r2SCAN+rVV10 predicts that one He atom in amorphous phase of Y2Si2O7 (lowest-energy interstitial site of one cell, centre 2.57 Å from the nearest pristine host atom, shortest contact with the host He···O 2.59 Å, static configuration) (remark: a learned potential made the glass) has a Bader charge of He of -0.02 e, a largest displacement of an atom of the glass of 0.06 Å and a strain energy of the glass of 0.00 eV.

B3LYP-D4/C-PCM gives the first intermediate in the aqueous cleavage of the Ta-O bond of TaO(OH)2-OTaO(OH)2 (a cluster model of Ta2O5) by H3PO4 (2 further explicit waters, etchant at 1 mol/L, a path on which the metal first binds the new group; at this point: with the bond whole and a new group other than water on the metal) a Ta-O distance (bond to the leaving group) of 2.029 Å.

r2SCAN on HSE06 geometries predicts that the complex formed by hydrogen in an interstitial position and magnesium at the titanium position in tetragonal strontium titanate (charge 0, spin 1/2, about C1 symmetry, nucleus: H with 1 O at 0.97 Å, 1 Mg at 2.00 Å and 2 Sr at 2.43 to 2.44 Å, part of the defect, 2.69 Å from the atom with the most spin) (remark: this charge is never the stable one; some of the distortion may be the host's own) has an isotropic ¹H hyperfine coupling a of 0.14 MHz, an axial ¹H hyperfine coupling b (A∥ = a + 2b) of 2.26 MHz and a net spin on the atom (in its Voronoi cell) of -0.001 electrons.

r2SCAN with HSE06 band edges predicts that Be on La's site in hexagonal La2O3 in P-3m1 (in the growth that favours it most, with chemical potentials relative to the elements of -4.85 eV for Be and -7.53 eV for La) (remark: not checked against measurements) has a formation energy with Fermi level at valence band top (charge +2) of 0.66 eV, a formation energy with Fermi level at valence band top (charge +1) of 1.52 eV, a formation energy with Fermi level at valence band top (charge -1) of 4.12 eV and a formation energy with Fermi level in mid gap of 1.48 eV.

PBEsol ΔSCF on r2SCAN+rVV10 geometries gives a surface Pt atom (bonded to 9 Pt, and to N of the adsorbate; 0.1 Å above the adsorbate-free surface's top heavy atom; one of 3 alike) beside adsorbed atomic N on adsorbate-free Pt (111) facet (adsorbed at an areal density of 0.94/nm²) a core-level Pt 4f7/2 binding energy (from the Fermi level, calibrated to one measured line) of 71.44 eV and a core-level Pt 4f7/2 binding-energy shift (relative to the substrate's own line) of 0.38 eV.

harmonic transition-state theory on r2SCAN+rVV10//rev-vdW-DF2 predicts that the decomposition of adsorbed TiCl4 to adsorbed TiCl3 and adsorbed Cl on silicon-terminated C54 TiSi2(111) with 5.9 preadsorbed iodine atoms per square nanometer (surface cell area 1.36 nm²) (remark: the same calculation in rev-vdW-DF2 missed its lab check on clean surfaces' barriers; the layer has a lower arrangement that the search missed; any barrier to entering the layer is left out; only an estimate, as no saddle converged; may be too fast, as any rise to the separated fragments isn't counted) has a log10 of the reaction probability per collision from the gas (300 °C, if the layer doesn't block it) of -5.5.

ωB97X-D3(BJ) gives the product complex of the gas-phase protolysis Rh(Me-amd)(CO)2 + CH3SH → Rh(CH3S)(CO)2 + HMe-amd (singlet; HMe-amd: N,N'-dimethylacetamidine, Me-amd: N,N'-dimethylacetamidinate) a H-N distance (bond that the reaction forms) of 1.01 Å and a H-N Mayer bond order (bond that the reaction forms) of 0.93.

r2SCAN+rVV10 gives a freestanding corundum-type Al2O3 (α phase, R-3c) nanosheet with (11-20) faces and a thickness of 6 cation layers (indexed with a = 4.8 Å, b = 4.8 Å, c = 13.0 Å, 1 × (O → 2 Cl) per 36 Å² surface cell on each side) (remark: not checked against measurements) an effective coordination number in cation layer 1 (counted from the surface, mean of both faces) of 4.7, an effective coordination number in cation layer 2 (counted from the surface, mean of both faces) of 5.5 and an effective coordination number in cation layer 3 (counted from the surface, mean of both faces) of 5.8.